Formula & Symmetry & Case & Theory & Remark & ΔEf [eV] \\
\hline
Cu5Ge & R32 & neutral interstitial N (N_i), in the copper-rich limit, using a cell of 24 atoms & r²SCAN & doubtful: two programs disagree under PBEsol & 2.17 \\
Ag3Bi3ZrS8 & R-3m & neutral Ag-on-S antisite defect (Ag_S) (5-fold site), 30-atom supercell, referenced to the pure elements & LDA & doubtful: it includes the strain energy of another functional's geometry & 2.40 \\
LaNiCu11 & P-1 & neutral Ni-on-Cu antisite defect (Ni_Cu) (next to 8 Cu and 2 Ni), 26-atom supercell, referenced to the pure elements & r²SCAN+rVV10 & - & -0.02 \\
CaYPt4Sn2 & P-6m2 & neutral vacant Pt site (Va_Pt) (next to 1 Ca, 4 Pt, 3 Sn and 3 Y), 32-atom supercell, referenced to the pure elements & GGA-PBEsol & - & 1.53 \\
MgYPd5P2 & P4/mmm & neutral interstitial O (O_i), 36-atom supercell, referenced to the pure elements & SevenNet-0 (machine-learned potential) & - & -0.48 \\
Mg14AgIn & P4/mmm & neutral interstitial N (N_i), 32-atom supercell, referenced to the pure elements & r²SCAN-L & doubtful: it includes the strain energy of another functional's geometry & -1.55 \\
In5GaP3As3 & Pm & neutral vacant In site (Va_In) (site 4 of 5), 24-atom supercell, referenced to the pure elements & PET-OMAD-S (machine-learned potential) & - & 3.83 \\
GaAl6As7 & I-4m2 & neutral vacant As site (Va_As) (site 4 of 4), 28-atom supercell, referenced to the pure elements & LDA & doubtful: it includes the strain energy of another functional's geometry & 3.82 \\
In4Al3Sb7 & Imm2 & neutral vacant In site (Va_In) (site 2 of 2), 28-atom supercell, referenced to the pure elements & r²SCAN & doubtful & 2.91 \\
MgZrPtPd & F-43m & neutral Pt-on-Zr antisite defect (Pt_Zr), 32-atom supercell, referenced to the pure elements & r²SCAN+rVV10 & - & 1.43 \\
Ba2Ti2O5 & P4/mmm & neutral Ba-on-Ti antisite, 36-atom cell, from the pure elements & SCAN+rVV10 & doubtful: it includes the strain energy of another functional's geometry & 2.12 \\
Sc2InAlN4 & P4/mmm & neutral vacant In site (Va_In), 32-atom supercell, referenced to the pure elements & r²SCAN+rVV10 & doubtful: it includes the strain energy of another functional's geometry & 4.65 \\
K3BiAs6Se12 & P-3 & neutral As vacancy, 44-atom cell, from the pure elements & HSE06 & doubtful: it includes the strain energy of another functional's geometry & 1.58 \\
Ba6GaSb2 & P31m & neutral interstitial O (O_i), 27-atom supercell, referenced to the pure elements & GGA-PBEsol & - & -4.80 \\
Ca2YAgSe4 & P2/m & neutral vacant Ag site (Va_Ag), 32-atom supercell, referenced to the pure elements & MACE-MPA-0 (machine-learned potential) & - & 0.02 \\
YPd2Si & P6_3/mmc & neutral interstitial Y (Y_i), 32-atom supercell, referenced to the pure elements & MS1 & doubtful: it includes the strain energy of another functional's geometry & 1.68 \\
GaAlAsSb & P1 & neutral As-on-Al antisite defect (As_Al) (site 1 of 3), 36-atom supercell, referenced to the pure elements & PET-OMat-S (machine-learned potential) & - & 1.72 \\
Pt4Pd3 & Immm & neutral vacant Pt site (Va_Pt) (next to 5 Pd and 7 Pt), in the palladium-rich limit, using a cell of 35 atoms & SevenNet-l3i5 (machine-learned potential) & - & 0.80 \\
ordered Ba0.5Sr0.5Mg2 & F-43m & neutral interstitial Ba (Ba_i), 24-atom supercell, referenced to the pure elements & GGA-PBEsol & - & 2.20 \\
AuCu7Sn8 & P2/m & neutral Cu vacancy (site 4 of 5), 32-atom cell, from the pure elements & r²SCAN & - & 0.53 \\
Mg2ScPd3 & P4/mmm & neutral vacant Mg site (Va_Mg), 48-atom supercell, referenced to the pure elements & GGA-PBEsol & - & 2.34 \\
Sr2Pd4CuSi3 & P-4m2 & neutral Cu-on-Si antisite defect (Cu_Si) (5-fold site), 30-atom supercell, referenced to the pure elements & r²SCAN & - & 1.15 \\
Mg3TiRh4 & P4/mmm & neutral vacant Rh site (Va_Rh), 32-atom supercell, referenced to the pure elements & TM & doubtful: it includes the strain energy of another functional's geometry & 2.08 \\
ordered Sn0.6Ge0.3Si0.1 & Cm & neutral vacant Sn site (Va_Sn) (site 3 of 6), 30-atom supercell, referenced to the pure elements & r²SCAN+SOC & doubtful: it includes the strain energy of another functional's geometry & 1.53 \\